DFT results

Compound & Space group & System & Method & Remark & Result \\
\hline
pilsenite (Bi4Te3) & R-3m & -1.5% biaxial strain in the (0001) plane & DFT (LDA) & - & E$_{strained}$ − E$_{unstrained}$ 3.290 meV/atom; average in-plane stress (σ$_{xx}$ + σ$_{yy}$)/2 (tensile > 0) -1.081 GPa \\
RuIrO4 & P21/c & -3% biaxial strain in the (001) plane & MACE-MPA-0 (machine-learned potential) & - & E$_{strained}$ − E$_{unstrained}$ 26.39 meV/atom; average in-plane stress (σ$_{xx}$ + σ$_{yy}$)/2 (tensile > 0) -14.17 GPa \\
Ga$_2$SeS & - & ultrathin sheet, uniaxially strained by +2% along a shortest lattice vector, transverse dimensions unchanged & DFT-PBE & - & E$_{strained}$ − E$_{unstrained}$ 2.398 meV/atom; uniaxial stress as force per unit width (positive for tension) 1.407 N/m; hole conductivity effective mass (directional harmonic mean) 2.993 m_0 \\
CdSn4S5 & I4/mmm & +1.5% biaxial strain in the (001) plane & vdW-DF-C09 & - & E$_{strained}$ − E$_{unstrained}$ 4.761 meV/atom; average in-plane stress (σ$_{xx}$ + σ$_{yy}$)/2 (tensile > 0) 2.063 GPa \\
TiWO$_5$ & Amm2 & -3.6% (001) biaxial strain & PET-OMat-S (machine-learned potential) & - & E$_{strained}$ − E$_{unstrained}$ 61.12 meV/atom; average in-plane stress (σ$_{xx}$ + σ$_{yy}$)/2 (tensile > 0) -18.52 GPa \\
Mg$_3$CoF$_8$ & Cmmm & +2% (100) biaxial strain & DFT-PBEsol & doubtful & E$_{strained}$ − E$_{unstrained}$ 5.825 meV/atom \\
CdZnSSe & P3m1 & -3.6% uniaxial strain along [0001], other dimensions held & Stillinger-Weber (force field) & - & E$_{strained}$ − E$_{unstrained}$ 12.27 meV/atom; axial stress under uniaxial loading (tensile positive) -4.714 GPa \\
Sn$_2$GeTe$_3$ & P-3m1 & under uniaxial strain of +2.4% in the [1-100] direction & PET-OMat-S (machine-learned potential) & - & E$_{strained}$ − E$_{unstrained}$ 2.069 meV/atom; axial stress under uniaxial loading (tensile positive) 0.914 GPa \\